Computed values

* Zr2GaBi3 (P-4m2): PET-OMat-S (machine-learned potential) shear modulus (Hill average) 37.63 GPa, Young's modulus (Hill average) 96.37 GPa, elastic constant C11 94.80 GPa, elastic constant C12 53.71 GPa, elastic constant C13 63.77 GPa, elastic constant C33 112.7 GPa
* LaYMn2Os2P4 (C222): MACE-MPA-0 (machine-learned potential) shear modulus (Hill average) 55.41 GPa, Young's modulus (Hill average) 143.2 GPa, Poisson's ratio (Hill average) 0.292, longitudinal speed of sound in a polycrystal 4.634 km/s, transverse speed of sound in a polycrystal 2.510 km/s, elastic Debye temperature 331.7 K
* CuScSSe (C2/m): SevenNet-l3i5+D3(BJ) (machine-learned potential) shear modulus (Hill average) 22.98 GPa, Young's modulus (Hill average) 61.82 GPa, Poisson's ratio (Hill average) 0.345, longitudinal speed of sound in a polycrystal 4.479 km/s, transverse speed of sound in a polycrystal 2.178 km/s, elastic Debye temperature 273.9 K
* Rb5NaS2Te (P4/mmm): SevenNet-l3i5 (machine-learned potential) shear modulus (Hill average) 4.78 GPa, Young's modulus (Hill average) 12.90 GPa, elastic constant C11 25.63 GPa, elastic constant C12 6.48 GPa, elastic constant C13 9.92 GPa, elastic constant C33 25.46 GPa
* Cd4Hg2SeTe5 (P3m1): GAM shear modulus (Hill average) 12.02 GPa, Young's modulus (Hill average) 31.68 GPa, elastic constant C11 48.31 GPa, elastic constant C12 21.33 GPa, elastic constant C13 17.81 GPa, elastic constant C33 51.21 GPa
* NiRuV (P-6m2): PET-OMat-S (machine-learned potential) shear modulus (Hill average) 78.74 GPa, Young's modulus (Hill average) 211.8 GPa, elastic constant C11 366.9 GPa, elastic constant C12 145.8 GPa, elastic constant C13 166.0 GPa, elastic constant C33 362.0 GPa
* Sn2CdMgP4 (I-4): PET-OMAD-S (machine-learned potential) shear modulus (Hill average) 28.20 GPa, Young's modulus (Hill average) 73.04 GPa, elastic constant C11 82.89 GPa, elastic constant C12 46.79 GPa, elastic constant C13 47.76 GPa, elastic constant C33 84.44 GPa
* SnNa2Br4 (Cmmm): MACE-MPA-0 (machine-learned potential) shear modulus (Hill average) 6.03 GPa, Young's modulus (Hill average) 15.46 GPa, Poisson's ratio (Hill average) 0.283, longitudinal speed of sound in a polycrystal 2.406 km/s, transverse speed of sound in a polycrystal 1.324 km/s, elastic Debye temperature 136.4 K